Simulation summary

Calculations on SnCa4Sr2GeO2 (Cmmm, orthorhombic) with DFT (PBEsol) yield a bulk modulus B0 of 57 GPa.